cubic Ta (Im-3m), (001)-oriented surface, 8.2 Å slab
functional: DFT (r2SCAN)
density of states within about 0.2 eV of the Fermi level: 0.734 states/eV per atom

tetragonal NbRh (P4/mmm), (110)-oriented surface, 8.0 Å slab
functional: optB88-vdW
density of states within about 0.2 eV of the Fermi level: 1.180 states/eV per atom